Calculated properties

zirconium carbide (space group Fm-3m, no. 225), diffusion of interstitial Zn
functional: PBEsol on r2SCAN geometries
remark: not checked against measurements
migration barrier (in all three dimensions): 1.55 eV
solution energy at the highest saddle (against bulk Zn): 7.23 eV

wurtzite beryllium oxide, diffusion of interstitial Ar, path: the lowest for long-range travel, charge 0
functional: HSE06
remark: not checked against measurements
migration barrier: 1.23 eV

zirconium nitride (space group Fm-3m, no. 225), vacancy-mediated Rh diffusion, N-site substitutional–vacancy pair, vacancy also on the N site
functional: RPBE on r2SCAN geometries
remark: not checked against measurements; activation energies built on it missed their lab check
migration barrier (in all three dimensions): 3.04 eV
top of the highest hop in which the guest moves (above the lowest guest-vacancy pair): 2.10 eV

Ni2Al3 (space group P-3m1), Mg migration by the vacancy mechanism, on Al's site, paired with a vacancy of Al
functional: optB86b-vdW on r2SCAN geometries
remark: not checked against measurements; an upper bound; activation energies built on it missed their lab check
migration barrier (within the (001) plane): 0.89 eV
upper bound on the migration barrier (in all three dimensions): 1.23 eV
top of the highest hop in which the guest moves (above the lowest guest-vacancy pair): 0.28 eV

iridium monosilicide (space group Pnma, no. 62), diffusion of interstitial Ga, lattice constants ordered as b < a < c
functional: PBEsol on r2SCAN geometries
remark: not checked against measurements
migration barrier (along [010]): 0.55 eV
migration barrier (within the (100) plane): 1.17 eV
migration barrier (in all three dimensions): 1.42 eV
solution energy at the highest saddle (against bulk Ga): 2.60 eV
energy of the true interstitial above the lowest form, where it takes a host atom's site: 0.34 eV
migration barrier as a true interstitial, never resting on a host atom's site: 1.54 eV

TiTaN2 (space group I41/amd), Mn migration by the vacancy mechanism, an ordered alloy, on N's site, paired with a vacancy of N
functional: r2SCAN
remark: not checked against measurements; a lower path may be missing; activation energies built on it missed their lab check
migration barrier (in all three dimensions): 1.89 eV
top of the highest hop in which the guest moves (above the lowest guest-vacancy pair): 1.06 eV

titanium monosilicide (space group Pnma, no. 62), diffusion of interstitial Rh, a > c > b
functional: RPBE on r2SCAN geometries
remark: not checked against measurements
migration barrier (along [010]): 1.38 eV
migration barrier (in all three dimensions): 1.50 eV
solution energy at the highest saddle (against bulk Rh): 3.81 eV

Ti (space group P63/mmc), Pd migration by the interstitial mechanism
functional: PBEsol on r2SCAN geometries
remark: not checked against measurements; a lower path may be missing; activation energies built on it missed their lab check
migration barrier (within the (001) plane): 0.40 eV
upper bound on the migration barrier (in all three dimensions): 0.40 eV

N5Ta4 (space group I4/m, no. 87), diffusion of interstitial Mn
functional: optB86b-vdW on r2SCAN geometries
remark: not checked against measurements
migration barrier (in all three dimensions): 4.57 eV
solution energy at the highest saddle (against bulk Mn): 6.19 eV

cubic yttrium oxide, diffusion of interstitial Ga, path: the lowest for long-range travel, charge +3
functional: PBEsol
remark: not checked against measurements
migration barrier: 1.29 eV
migration volume (positive if pressure raises the barrier): -3.1 Å³
slope of the migration barrier with tensile biaxial strain in the (001) plane (minimum over orientations): -18 meV/%
slope of the migration barrier with tensile biaxial strain in the (001) plane (maximum over orientations): 64 meV/%
slope of the migration barrier with tensile strain under uniaxial stress along [110] (minimum over orientations): -51 meV/%
slope of the migration barrier with tensile strain under uniaxial stress along [110] (maximum over orientations): 81 meV/%

divanadium nitride (space group P-31m, no. 162), diffusion of interstitial Cd
functional: optB86b-vdW on r2SCAN geometries
remark: not checked against measurements
migration barrier (within the (001) plane): 1.69 eV
migration barrier (in all three dimensions): 2.60 eV
solution energy at the highest saddle (against bulk Cd): 9.01 eV

diffusion of the pair of substitutional Cu and a vacancy on Ru sites along the Σ3 (112)[1-10] symmetric tilt grain boundary in CsCl-type RuAl
functional: r2SCAN
remark: not checked against measurements
migration barrier (along [1-10]): 2.36 eV

diffusion of the interstitial H along the coincidence interface of RhAl(110) with O-terminated α-quartz SiO2(0001), 10:6 supercell match, relative rotation 0°, with the strain (0.9% and -1.1%) applied to SiO2
functional: r2SCAN
remark: this method missed its lab check; an idealized interface; metastable, as the host can rebuild around the defect
migration barrier (along [001]): 1.01 eV
migration barrier (along [1-10]): 1.00 eV
migration barrier in the easiest direction minus the bulk's: 0.65 eV
migration barrier in the easiest direction minus the bulk's, plus the segregation energy: -1.41 eV

platinum dialuminide (space group Fm-3m, no. 225), vacancy-mediated Fe diffusion, Al-site substitutional–vacancy pair, vacancy also on the Al site
functional: RPBE on r2SCAN geometries
remark: not checked against measurements; activation energies built on it missed their lab check
migration barrier (in all three dimensions): 0.85 eV
top of the highest hop in which the guest moves (above the lowest guest-vacancy pair): 0.77 eV

rhodium silicide (space group Pnma, no. 62), vacancy-mediated Re diffusion, substitutional on the Rh site, paired with a Rh vacancy, b < a < c setting
functional: r2SCAN
remark: not checked against measurements; activation energies built on it missed their lab check
migration barrier (along [010]): 3.11 eV
upper bound on the migration barrier (within the (001) plane): 3.25 eV
upper bound on the migration barrier (in all three dimensions): 3.92 eV
top of the highest hop in which the guest moves (above the lowest guest-vacancy pair): 3.11 eV

tungsten mononitride (space group Pm-3m, no. 221), diffusion of interstitial Y
functional: PBEsol on r2SCAN geometries
remark: not checked against measurements
migration barrier (in all three dimensions): 6.60 eV
solution energy at the highest saddle (against bulk Y): 6.64 eV

diffusion of the interstitial B along the coincidence interface of Al-terminated θ-CuAl2(001) with O-terminated α-quartz SiO2(0001), 3:5 supercell match, relative rotation 15°, with the strain (3.5% and -0.4%) applied to SiO2
functional: PBEsol
remark: the same calculation in r2SCAN missed its lab check; an idealized interface; some host atoms leave their sites in the lowest form
migration barrier (along [010]): 1.12 eV
migration barrier (along [-100]): 1.12 eV
migration barrier in the easiest direction minus the bulk's: 0.85 eV
migration barrier in the easiest direction minus the bulk's, plus the segregation energy: 0.11 eV

Ti2AlC (space group P63/mmc), La migration by the vacancy mechanism, on Al's site, paired with a vacancy of Al
functional: r2SCAN
remark: not checked against measurements; activation energies built on it missed their lab check
migration barrier (within the (001) plane): 0.65 eV
top of the highest hop in which the guest moves (above the lowest guest-vacancy pair): 0.16 eV

tungsten disilicide (space group I4/mmm, no. 139), diffusion of interstitial Ir
functional: RPBE on r2SCAN geometries
remark: not checked against measurements
migration barrier (within the (001) plane): 3.43 eV
upper bound on the migration barrier (in all three dimensions): 3.78 eV

Ti adatom on the Si-terminated C49 TiSi2(021) surface, outermost atoms shifted to the lowest-energy configuration found without enlarging the as-cut cell
functional: PBEsol
remark: the same calculation in r2SCAN missed its lab check on pure metals' adatoms; a lower path may exist; may not be converged with the cell's size; uses lower magnetic states in which it wasn't relaxed
migration barrier (along [100]): 1.21 eV
activation energy of diffusion, formation plus migration (along [100], stoichiometric crystal at 300 °C): 2.71 eV
migration barrier counted from the lowest metastable state on its path (along [100]): 0.86 eV

vanadium nitride (space group P-6m2, no. 187), vacancy-mediated Ge diffusion, V-site substitutional–vacancy pair, vacancy also on the V site
functional: RPBE on r2SCAN geometries
remark: not checked against measurements; a structure wasn't relaxed in its final electronic state; activation energies built on it missed their lab check
migration barrier (within the (001) plane): 2.59 eV
upper bound on the migration barrier (in all three dimensions): 2.82 eV
top of the highest hop in which the guest moves (above the lowest guest-vacancy pair): 0.46 eV

AlMo3 (space group Pm-3n, no. 223), vacancy-mediated Nb diffusion, Mo-site substitutional–vacancy pair, vacancy also on the Mo site
functional: RPBE on r2SCAN geometries
remark: not checked against measurements; an upper bound; activation energies built on it missed their lab check
migration barrier (in all three dimensions): 3.37 eV
top of the highest hop in which the guest moves (above the lowest guest-vacancy pair): 3.25 eV

zircon-type hafnium silicate, diffusion of interstitial Co, path: the lowest for long-range travel along one line, charge 0
functional: HSE06
remark: not checked against measurements
migration barrier: 0.52 eV

IrO2 (space group P42/mnm), Ge migration by the vacancy mechanism, on Ir's site, paired with a vacancy of Ir
functional: RPBE on r2SCAN geometries
remark: not checked against measurements; activation energies built on it missed their lab check
migration barrier (along [1-10]): 4.10 eV
upper bound on the migration barrier (in all three dimensions): 4.10 eV
top of the highest hop in which the guest moves (above the lowest guest-vacancy pair): 2.79 eV